Calculated properties

r2SCAN predicts that Sr2MnZrS5 (space group Cmc21, no. 36) (evaluated at temperature T = 600 K) has a median speed (heat carriers along the worst direction) of 1.6 km/s and a median lifetime (heat carriers along the worst direction) of 5.4 ps. r2SCAN gives MgZr2O5 (space group Cmcm, no. 63) (evaluated at temperature T = 300 K) a cubic forces at classical thermal displacements percent of harmonic of 14, a four phonon percent of heat carrying phonons scattering of 8 and a tunnelling percent of conductivity of 5. r²SCAN+U gives CuCoPdO4 (space group Imma, no. 74) (remark: without LO-TO splitting) a highest zone-center phonon of 627 cm⁻¹. r²SCAN+U and HSE06 predicts that AgNi2GaF8 (space group Cmmm, no. 65) has a strongest infrared line of 515 cm-1, a strongest infrared line's intensity of 484 km/mol, a total infrared intensity of 2740 km/mol and a highest polar longitudinal frequency of 598 cm-1.